Computed values

1. FeRhIr3 in P-1, triclinic: r²SCAN largest local spin moment inside an integration sphere 3.22 μB
2. KGdMgTe3 in Cmcm, orthorhombic: r²SCAN+rVV10 largest local spin moment inside an integration sphere 7.03 μB, energy of the lowest competing magnetic order relative to the lowest altermagnetic order -1.0 meV per magnetic atom